First-principles data

According to SevenNet-l3i5+D3(BJ) (machine-learned potential), LiMgN [P4_2/mmc] has a volume of 10.0 Å³/atom. According to MACE-MPA-0 (machine-learned potential), Ca3In3CdPb [R-3m] has a volume of 29.1 Å³/atom. At the optB88-vdW level, RuIrGeSi [P4mm] shows a volume of 14.1 Å³/atom. At the DFT-PBEsol level, Mo3NbW [Fmm2] (biaxial ε∥ = +1%, (001) plane) shows a volume of 16.0 Å³/atom.